First-principles data

Task: estimate the HSE06 at r2SCAN's lattice result for Al on Zr's site next to N on O's site in monoclinic ZrO2 (P21/c) (charge +2, at a 3-fold site of O, C1 symmetry).
Answer: mean separation of the defect's nitrogen atom from 2 neighbouring oxygen atoms 1.418 Å and mean separation of the defect's aluminum atom from 3 neighbouring oxygen atoms 1.867 Å